Compound, Symmetry, Case, Theory, Calculated minimum direct band gap [eV]
MgZnHgTe3, Imm2, +1% biaxial strain in the (001) plane, SCAN, 0.825